{"compound": "rhombohedral Nb3AuN", "space_group": "R-3m, no. 166", "system": "aluminum-for-gold substitution, on 1 of 7 sublattice sites", "method": "r2SCAN+SOC", "substitution energy [eV]": 0.1}
{"compound": "orthorhombic FeMn6Pd", "space_group": "Pmm2, no. 25", "method": "GGA-PBEsol", "net spin moment [μ_B/atom]": 0.0}
{"compound": "tetragonal Ti5Fe4Ga", "space_group": "P4/mmm, no. 123", "system": "(101) slab, 8.6 Å slab", "method": "SevenNet-0 (machine-learned potential)", "γ_surf [J/m²]": 2.2}
{"compound": "tetragonal Ca5LaAg4Ga2", "space_group": "P4/mmm, no. 123", "system": "intermediate pair", "method": "DFT-LDA", "remark": "doubtful: it includes the strain energy of another functional's geometry", "defect–defect interaction energy (negative if attractive) [eV]": 0.018}